{"formula": "Si(100)-(2×1), with one Cl on each dimer atom", "case": "etch step (*Si)2(*SiCl)SnCl + Cl2(g) → (*Si)(*SiCl)SnCl2 + *SiCl (Cl2 breaking the Sn-Si back bond; Sn in place of the reacting Si atom), 1.18 nm² cell", "xc": "r²SCAN+rVV10", "remark": "not checked against measurements", "ΔE_ads prior to reaction (< 0 when bound) [eV]": -0.22, "energy of the product state with respect to the non-interacting reactants [eV]": -1.64}
{"formula": "OH-terminated α-cristobalite SiO2(101), 4.9 single SiOH/nm²", "case": "reaction O-Hf(NEtMe)3* + MeNH2 → O-Hf(NHMe)(NEtMe)2* + HNEtMe (co-reactant's ligand exchange; following O-H* + Hf(NEtMe)4 → O-Hf(NEtMe)3* + HNEtMe; the grafted Hf is bonded to one O and one OH of the surface), slab model with a 1.63 nm² lateral cell", "xc": "ωB97M-V//r²SCAN+rVV10", "remark": "not checked against measurements", "adsorption energy of the reactant before it reacts (negative values mean binding) [eV]": -0.74, "E(separated products, best site found) − E(separated reactants) [eV]": -0.07}
{"formula": "Si0.5Ge0.5(100)-(2×1), with one H on each dimer atom", "case": "etch step H2O2(g) → H2O (near the surface, with no covalent bond to it) + O (on the site's own Si and its neighbour Ge), with the surface's Si-Ge (the named bond) parted (the first reaction of H2O2 near the Si-Ge dimer bond of (*Ge)(*GeH)(*Si)SiH), at a site where one Si atom starts bonded to H at 1.49, Si at 2.36, Ge at 2.40, Ge at 2.45 Å, 1.22 nm² cell", "xc": "rev-vdW-DF2//r²SCAN+rVV10", "remark": "not checked against measurements; one random arrangement of the alloy", "ΔE_ads before reaction (negative if bound) [eV]": -0.23, "reaction energy ΔEr from the isolated reactants to the product [eV]": -4.50}